Calculated properties

compound; system; functional; remark; result
shorted PbTiO3-based FeCAP (P4mm phase, (001) orientation) with Ir(001) electrodes; 16 cation planes, TiO2/PbO terminated (bottom/top), fcc Ir electrodes strained to the film, abrupt monodomain model, P pointing away from the top interface; HSE06 band edges on the r²SCAN+rVV10 line-up; "this method missed its lab check; carriers spilled into the film in r2SCAN+rVV10, so barriers and fields reflect a pinned band edge, not the interface"; "φBn at the interface where P points from the electrode into the film 1.19 eV; electron SBH at the interface on the head side of the polarization vector -0.02 eV; hole SBH at the interface on the tail side of the polarization vector 1.69 eV; hole injection barrier at the electrode to which the polarization points 2.90 eV"
short-circuited capacitor of tetragonal P4mm PbTiO3 (001) between a SrO-terminated SrRuO3(001) bottom electrode and an Ir(001) top electrode; 17 cation planes with TiO2 terminal layers, cubic perovskite SrRuO3 plus fcc Ir taking the film's in-plane lattice constant, abrupt single-domain, final polarization downward from spontaneous switching of the opposite starting polarity; LDA on r²SCAN+rVV10 geometries; "the same calculation in HSE06 missed its lab check; carriers spilled into the film in r2SCAN+rVV10, so barriers and fields reflect a pinned band edge, not the interface"; "φBn at the interface where P points from the electrode into the film 0.32 eV; electron SBH at the interface on the head side of the polarization vector -0.27 eV; hole SBH at the interface on the tail side of the polarization vector 1.27 eV; hole injection barrier at the electrode to which the polarization points 1.86 eV"
shorted capacitor of wurtzite Al0.67Sc0.33N (0001) on Ti-ended TiN(111) and under W(110); 8 cation planes thick, ordered alloy with zigzag chains of the rarer cation, rock-salt TiN and bcc W strained to fit the film, abrupt single-domain model, polarized toward the top interface; r²SCAN+rVV10; "the same calculation in HSE06 missed its lab check; the bottom electrode is strained by up to 5.6%"; "φBn at the interface where P points from the electrode into the film 0.69 eV; electron SBH at the interface on the head side of the polarization vector 1.51 eV; hole SBH at the interface on the tail side of the polarization vector 2.68 eV; hole injection barrier at the electrode to which the polarization points 1.86 eV"
parallel-plate capacitor of wurtzite-type AlN(0001) with both Pt(111) plates grounded; 8 cation planes thick, fcc Pt strained to fit the film, abrupt single-domain model, with 1/3 N added for each outermost cation at its top interface, polarized toward the top interface; HSE06 band edges on the r²SCAN+rVV10 line-up; "this method missed its lab check; an electrode reconstructed"; "φBn at the interface where P points from the electrode into the film 3.58 eV; electron SBH at the interface on the head side of the polarization vector 3.11 eV; hole SBH at the interface on the tail side of the polarization vector 2.08 eV; hole injection barrier at the electrode to which the polarization points 2.55 eV"
PbZr0.5Ti0.5O3(001) slab in the tetragonal P4mm phase between two O-terminated IrO2(101) contacts held at equal potential; 11 cation planes thick, ending in PbO, ordered alloy, rutile IrO2 strained to fit the film, single domain; TASK on r²SCAN+rVV10 geometries; "the same calculation in HSE06 missed its lab check; the electrode is strained by up to 5.9%; an interface reacted"; "φBn at the interface where P points from the electrode into the film 2.17 eV; electron SBH at the interface on the head side of the polarization vector 1.57 eV; hole SBH at the interface on the tail side of the polarization vector 1.24 eV; hole injection barrier at the electrode to which the polarization points 1.84 eV"
TiN/o-Hf0.5Zr0.5O2/TiN stack in short circuit ((001)-oriented Pca2_1 film, Ti-terminated (111) electrodes); 8 cation planes thick, ordered alloy, rock-salt TiN strained to the film, abrupt single-domain model, polarization relative to cubic fluorite, Nb in place of the metal of the electrode's first plane at the top interface, polarized toward the top interface; r²SCAN+rVV10; the same calculation in HSE06 missed its lab check; "φBn at the interface where P points from the electrode into the film 1.02 eV; electron SBH at the interface on the head side of the polarization vector 1.83 eV; hole SBH at the interface on the tail side of the polarization vector 3.60 eV; hole injection barrier at the electrode to which the polarization points 2.80 eV"
orthorhombic (Pca2_1) Hf0.5Zr0.5O2(001) ferroelectric capacitor with Pd(111) electrodes at zero bias; idealized single-domain stack with sharp interfaces, ordered alloy film of 8 cation planes, its in-plane lattice imposed on cubic close-packed Pd, polarization taken as the change from cubic fluorite; LDA on r²SCAN+rVV10 geometries; "the same calculation in HSE06 missed its lab check; the electrode is strained by up to 5.4%"; "φBn at the interface where P points from the electrode into the film 2.02 eV; electron SBH at the interface on the head side of the polarization vector 2.64 eV; hole SBH at the interface on the tail side of the polarization vector 1.97 eV; hole injection barrier at the electrode to which the polarization points 1.35 eV"
polar o-phase (Pca21) Hf0.5Zr0.5O2(001) with TaC(110) top and bottom contacts shorted together; 8 cation layers, ordered alloy, rock-salt TaC strained to match the film, abrupt interfaces, single domain, polarization referenced to cubic fluorite; PBEsol on r²SCAN+rVV10 geometries; the same calculation in HSE06 missed its lab check; "φBn at the interface where P points from the electrode into the film 1.80 eV; electron SBH at the interface on the head side of the polarization vector 0.67 eV; hole SBH at the interface on the tail side of the polarization vector 2.20 eV; hole injection barrier at the electrode to which the polarization points 3.33 eV"
TiN/o-ZrO2/TiN stack in short circuit ((001)-oriented Pca2_1 film, Ti-terminated (111) electrodes); 8 cation planes thick, rock-salt TiN strained to fit the film, abrupt single-domain model, polarization counted from cubic fluorite, with 1/2 F added for each outermost cation at its top interface, polarized toward the top interface; HSE06 band edges on the r²SCAN+rVV10 line-up; this method missed its lab check; "φBn at the interface where P points from the electrode into the film 1.28 eV; electron SBH at the interface on the head side of the polarization vector 1.24 eV; hole SBH at the interface on the tail side of the polarization vector 4.30 eV; hole injection barrier at the electrode to which the polarization points 4.33 eV"
a shorted capacitor of wurtzite Al0.67Sc0.33N (0001) on Pt(111) and under Hf-ended HfN(111); 8 cation planes thick, ordered alloy with zigzag chains of the rarer cation, fcc Pt and rock-salt HfN strained to fit the film, abrupt single-domain model, polarized toward the top interface; LDA on r²SCAN+rVV10 geometries; "the same calculation in HSE06 missed its lab check; a band edge may be pinned at the Fermi level"; "φBn at the interface where P points from the electrode into the film 1.32 eV; electron SBH at the interface on the head side of the polarization vector 0.14 eV; hole SBH at the interface on the tail side of the polarization vector 1.12 eV; hole injection barrier at the electrode to which the polarization points 2.30 eV"
shorted PbTiO3-based FeCAP (P4mm phase, (001) orientation) with Cu(001) electrodes; abrupt interfaces, fcc Cu strained to match a single-domain film of 16 cation planes, TiO2-terminated below and PbO-terminated above, Pup state formed spontaneously from P_down; PBEsol on r²SCAN+rVV10 geometries; "the same calculation in HSE06 missed its lab check; the electrode is strained by up to 8.7%; a band edge is near the Fermi level in r2SCAN+rVV10, so carriers may spill into the film"; "φBn at the interface where P points from the electrode into the film 0.76 eV; electron SBH at the interface on the head side of the polarization vector 0.12 eV; hole SBH at the interface on the tail side of the polarization vector 0.91 eV; hole injection barrier at the electrode to which the polarization points 1.54 eV"
orthorhombic (Pca2_1) HfO2(111) ferroelectric capacitor with Co(0001) electrodes at zero bias; thickness 6 cation layers, hcp-Co strained to the film's in-plane lattice, single domain, abrupt interfaces, cubic fluorite as the polarization reference; r²SCAN+rVV10; "the same calculation in HSE06 missed its lab check; an electrode reconstructed"; "φBn at the interface where P points from the electrode into the film 1.91 eV; electron SBH at the interface on the head side of the polarization vector 2.04 eV; hole SBH at the interface on the tail side of the polarization vector 3.05 eV; hole injection barrier at the electrode to which the polarization points 2.92 eV"
a shorted capacitor of polar (Pca21) Hf0.5Zr0.5O2 (111) between Ru(0001) electrodes; 6 cation planes thick, ordered alloy, hcp Ru strained to fit the film, abrupt single-domain model, polarization counted from cubic fluorite, with Al in place of the metal of the electrode's first plane at its top interface, polarized away from the top interface; LDA on r²SCAN+rVV10 geometries; the same calculation in HSE06 missed its lab check; "φBn at the interface where P points from the electrode into the film 0.86 eV; electron SBH at the interface on the head side of the polarization vector 1.68 eV; hole SBH at the interface on the tail side of the polarization vector 3.11 eV; hole injection barrier at the electrode to which the polarization points 2.29 eV"
a shorted capacitor of polar (Pca21) HfO2 (111) between Ru(0001) electrodes; 6 cation planes thick, hcp Ru strained to fit the film, abrupt single-domain model, polarization counted from cubic fluorite, with 1/2 O removed for each outermost cation at its top interface, polarized away from the top interface; RPBE on r²SCAN+rVV10 geometries; the same calculation in HSE06 missed its lab check; "φBn at the interface where P points from the electrode into the film 1.78 eV; electron SBH at the interface on the head side of the polarization vector 2.15 eV; hole SBH at the interface on the tail side of the polarization vector 2.76 eV; hole injection barrier at the electrode to which the polarization points 2.40 eV"
shorted MIM capacitor with Rh(110) electrodes and a tetragonal (P42/nmc) ZrO2(100) dielectric; 8 cation planes thick, polar-phase lattice imposed, pseudocubic Miller indices, fourfold axis in the interface plane along the polar phase's long axis, fcc rhodium strained to the film, atomically sharp single-domain model; LDA on r²SCAN+rVV10 geometries; the same calculation in HSE06 missed its lab check; "(φn,top + φn,bottom)/2 1.46 eV; hole barrier height averaged over both interfaces 2.53 eV"
a shorted capacitor of polar (Pca21) ZrO2 (001) between W(110) electrodes; 8 cation planes thick, bcc W strained to fit the film, abrupt single-domain model, polarization counted from cubic fluorite, with 1/2 O removed and 1/2 F added for each outermost cation at its top interface, polarized toward the top interface; PBEsol with a finer k-mesh on r²SCAN+rVV10 geometries; the same calculation in HSE06 missed its lab check; "φBn at the interface where P points from the electrode into the film 1.30 eV; electron SBH at the interface on the head side of the polarization vector 1.27 eV; hole SBH at the interface on the tail side of the polarization vector 2.55 eV; hole injection barrier at the electrode to which the polarization points 2.57 eV"
shorted PbZr0.5Ti0.5O3-based FeCAP (P4mm phase, (001) orientation) with Cu(001) electrodes; 16 cation planes thick, ending in (Zr,Ti)O2 below and PbO above, ordered alloy, fcc Cu strained to fit the film, single domain, polarized away from the top interface; LDA on r²SCAN+rVV10 geometries; "the same calculation in HSE06 missed its lab check; an interface reacted; a band edge may be pinned at the Fermi level"; "φBn at the interface where P points from the electrode into the film 0.79 eV; electron SBH at the interface on the head side of the polarization vector 0.13 eV; hole SBH at the interface on the tail side of the polarization vector 1.55 eV; hole injection barrier at the electrode to which the polarization points 2.21 eV"
orthorhombic (Pca2_1) ZrO2(001) ferroelectric capacitor with Mo(110) electrodes at zero bias; 8 cation planes thick, bcc Mo strained to fit the film, abrupt single-domain model, polarization counted from cubic fluorite, with 1 O removed for each outermost cation at its top interface, polarized toward the top interface; PBEsol with a finer k-mesh on r²SCAN+rVV10 geometries; the same calculation in HSE06 missed its lab check; "φBn at the interface where P points from the electrode into the film 1.09 eV; electron SBH at the interface on the head side of the polarization vector 0.36 eV; hole SBH at the interface on the tail side of the polarization vector 2.76 eV; hole injection barrier at the electrode to which the polarization points 3.49 eV"
orthorhombic (Pca2_1) Hf0.5Zr0.5O2(001) ferroelectric capacitor with W(110) electrodes at zero bias; thickness 8 cation planes, ordered alloy, bcc W electrodes strained onto the film, abrupt single-domain, P with respect to cubic fluorite, top interface with its first electrode layer replaced by Ti, P directed away from the top; r²SCAN+rVV10; the same calculation in HSE06 missed its lab check; "φBn at the interface where P points from the electrode into the film 1.16 eV; electron SBH at the interface on the head side of the polarization vector 2.05 eV; hole SBH at the interface on the tail side of the polarization vector 3.47 eV; hole injection barrier at the electrode to which the polarization points 2.58 eV"
short-circuited capacitor of tetragonal P4mm PbTiO3 (001) between a SrO-terminated SrRuO3(001) bottom electrode and an Au(001) top electrode; slab of 17 cation planes, TiO2-terminated, cubic perovskite SrRuO3 and fcc Au strained to fit the film, sharp single-domain model, P directed toward the bottom interface; RPBE on r²SCAN+rVV10 geometries; "the same calculation in HSE06 missed its lab check; the top electrode is strained by up to 5.7%; sensitive to the k-mesh; carriers spilled into the film in r2SCAN+rVV10, so barriers and fields reflect a pinned band edge, not the interface"; "φBn at the interface where P points from the electrode into the film 0.81 eV; electron SBH at the interface on the head side of the polarization vector -0.33 eV; hole SBH at the interface on the tail side of the polarization vector 0.89 eV; hole injection barrier at the electrode to which the polarization points 2.03 eV"
a shorted capacitor of tetragonal (P42/nmc) Hf0.5Zr0.5O2 (100) between Ta-ended TaN(111) electrodes; 8 cation planes thick, ordered alloy, clamped to the polar phase's lattice, pseudocubic indices, fourfold axis in the plane along the polar phase's long axis, rock-salt TaN strained to fit the film, abrupt single-domain model; TASK on r²SCAN+rVV10 geometries; "the same calculation in HSE06 missed its lab check; some inner layers became distorted; an electrode reconstructed; rough, as the potential in the film isn't linear"; "(φn,top + φn,bottom)/2 0.60 eV; hole barrier height averaged over both interfaces 4.82 eV"
shorted capacitor of polar (Pca21) Hf0.5Zr0.5O2 (001) on Ti-ended TiN(111) and under Pd(111); 8 cation planes thick, ordered alloy, rock-salt TiN and fcc Pd strained to fit the film, abrupt single-domain model, polarization counted from cubic fluorite, polarized toward the top interface; LDA on r²SCAN+rVV10 geometries; "the same calculation in HSE06 missed its lab check; the top electrode is strained by up to 5.4%"; "φBn at the interface where P points from the electrode into the film 0.99 eV; electron SBH at the interface on the head side of the polarization vector 3.02 eV; hole SBH at the interface on the tail side of the polarization vector 3.08 eV; hole injection barrier at the electrode to which the polarization points 1.05 eV"
wurtzite-type AlN(0001) capacitor with Ti-terminated TiN(111) electrodes at zero bias; 8 cation planes thick, rock-salt TiN strained to fit the film, abrupt single-domain model, with 1/3 N added for each outermost cation at its top interface, polarized toward the top interface; TASK on r²SCAN+rVV10 geometries; the same calculation in HSE06 missed its lab check; "φBn at the interface where P points from the electrode into the film 2.73 eV; electron SBH at the interface on the head side of the polarization vector 3.75 eV; hole SBH at the interface on the tail side of the polarization vector 3.31 eV; hole injection barrier at the electrode to which the polarization points 2.29 eV"
a shorted capacitor of wurtzite Al0.75Y0.25N (0001) between W(110) electrodes; 8 cation planes thick, ordered alloy with zigzag chains of the rarer cation, bcc W strained to fit the film, single domain; PBEsol with a finer k-mesh on r²SCAN+rVV10 geometries; "the same calculation in HSE06 missed its lab check; the electrode is strained by up to 5.4%; an interface reacted"; "φBn at the interface where P points from the electrode into the film 0.49 eV; electron SBH at the interface on the head side of the polarization vector 1.27 eV; hole SBH at the interface on the tail side of the polarization vector 2.25 eV; hole injection barrier at the electrode to which the polarization points 1.46 eV"
wurtzite-type ZnO(0001) capacitor with N-terminated HfN(111) electrodes at zero bias; thickness 8 cation planes, B1-HfN strained in plane to the ferroelectric, atomically sharp interfaces, monodomain; RPBE on r²SCAN+rVV10 geometries; "the same calculation in HSE06 missed its lab check; an electrode reconstructed; sensitive to the k-mesh; carriers spilled into the film in r2SCAN+rVV10, so barriers and fields reflect a pinned band edge, not the interface"; "φBn at the interface where P points from the electrode into the film -1.26 eV; electron SBH at the interface on the head side of the polarization vector -0.39 eV; hole SBH at the interface on the tail side of the polarization vector 2.17 eV; hole injection barrier at the electrode to which the polarization points 1.30 eV"
RuO2/o-Hf0.5Zr0.5O2/RuO2 stack in short circuit ((001)-oriented Pca2_1 film, O-terminated (100) electrodes); 8 cation planes thick, ordered alloy, rutile RuO2 strained to fit the film, abrupt single-domain model, polarization counted from cubic fluorite, with 1/2 O added for each outermost cation at its top interface, polarized toward the top interface; RPBE on r²SCAN+rVV10 geometries; the same calculation in HSE06 missed its lab check; "φBn at the interface where P points from the electrode into the film 3.25 eV; electron SBH at the interface on the head side of the polarization vector 3.70 eV; hole SBH at the interface on the tail side of the polarization vector 0.94 eV; hole injection barrier at the electrode to which the polarization points 0.49 eV"
wurtzite-type Zn0.67Mg0.33O(0001) capacitor with C-terminated TiC(111) electrodes at zero bias; 8 cation monolayers, zigzag-chain minority-cation order, rs-TiC epitaxially strained to the film, single-domain state; HSE06 band edges on the r²SCAN+rVV10 line-up; "this method missed its lab check; the electrode is strained by up to 6.1%; an electrode reconstructed; an interface reacted"; "φBn at the interface where P points from the electrode into the film 1.88 eV; electron SBH at the interface on the head side of the polarization vector 0.71 eV; hole SBH at the interface on the tail side of the polarization vector 1.60 eV; hole injection barrier at the electrode to which the polarization points 2.77 eV"
polar o-phase (Pca21) Hf0.5Zr0.5O2 (111) layer between two grounded Rh (111) contacts; 6 cation planes thick, ordered alloy, fcc Rh strained to fit the film, abrupt single-domain model, polarization counted from cubic fluorite, with 1/2 O removed and 1/2 F added for each outermost cation at its top interface, polarized toward the top interface; HSE06 band edges on the r²SCAN+rVV10 line-up; this method missed its lab check; "φBn at the interface where P points from the electrode into the film 2.45 eV; electron SBH at the interface on the head side of the polarization vector 2.42 eV; hole SBH at the interface on the tail side of the polarization vector 3.28 eV; hole injection barrier at the electrode to which the polarization points 3.31 eV"
a shorted capacitor of polar (Pca21) Hf0.5Zr0.5O2 (001) between O-ended IrO2(100) electrodes; 8 cation planes thick, ordered alloy, rutile IrO2 strained to fit the film, abrupt single-domain model, polarization counted from cubic fluorite, with 1 O added for each outermost cation at its top interface, polarized toward the top interface; LDA on r²SCAN+rVV10 geometries; "the same calculation in HSE06 missed its lab check; carriers spilled into the film in r2SCAN+rVV10, so barriers and fields reflect a pinned band edge, not the interface"; "φBn at the interface where P points from the electrode into the film 3.17 eV; electron SBH at the interface on the head side of the polarization vector 4.45 eV; hole SBH at the interface on the tail side of the polarization vector 0.86 eV; hole injection barrier at the electrode to which the polarization points -0.42 eV"
TiN/o-HfO2/TiN stack in short circuit ((001)-oriented Pca2_1 film, Ti-terminated (111) electrodes); 8 cation planes thick, rock-salt TiN strained to fit the film, abrupt single-domain model, polarization counted from cubic fluorite, with 1/2 O added and 1/2 H added for each outermost cation at its top interface, polarized toward the top interface; PBEsol with a finer k-mesh on r²SCAN+rVV10 geometries; the same calculation in HSE06 missed its lab check; "φBn at the interface where P points from the electrode into the film 0.93 eV; electron SBH at the interface on the head side of the polarization vector 1.02 eV; hole SBH at the interface on the tail side of the polarization vector 3.46 eV; hole injection barrier at the electrode to which the polarization points 3.37 eV"
Co(0001)/w-Al0.86Sc0.14N(0001)/Co(0001) junction in short circuit; 8 cation layers thick, ordered alloy with zigzag minority-cation chains, hcp Co strained to match the film, single domain, abrupt interfaces; PBEsol with a finer k-mesh on r²SCAN+rVV10 geometries; "the same calculation in HSE06 missed its lab check; an electrode reconstructed"; "φBn at the interface where P points from the electrode into the film 1.57 eV; electron SBH at the interface on the head side of the polarization vector 1.77 eV; hole SBH at the interface on the tail side of the polarization vector 1.82 eV; hole injection barrier at the electrode to which the polarization points 1.62 eV"
shorted capacitor of wurtzite Al0.67Sc0.33N (0001) on Mo(110) and under Ru(0001); 8 cation planes thick, ordered alloy with zigzag chains of the rarer cation, bcc Mo and hcp Ru strained to fit the film, abrupt single-domain model, polarized toward the top interface; LDA on r²SCAN+rVV10 geometries; the same calculation in HSE06 missed its lab check; "φBn at the interface where P points from the electrode into the film 0.80 eV; electron SBH at the interface on the head side of the polarization vector 1.29 eV; hole SBH at the interface on the tail side of the polarization vector 2.02 eV; hole injection barrier at the electrode to which the polarization points 1.53 eV"